Simulation summary

## orthorhombic Rb2Zn5As4 in Cmcm
AMSET without the carriers' screening of phonons (r²SCAN's bands fitted to HSE06's, with spin-orbit coupling) results
mobility of electrons at 600 K by AMSET: 113 cm²/(V s)
peak power factor with electrons at 600 K by AMSET: 10.1 μW/(cm K²)
Seebeck coefficient with 10¹⁹ electrons per cm³ at 600 K by AMSET: -234 μV/K
peak figure of merit with electrons at 600 K for an assumed lattice: 0.44
mobility of electrons at 600 K by AMSET along the second-best axis: 121 cm²/(V s)
rate at which polar phonons scatter electrons in the pure crystal at 600 K: 70.1 per ps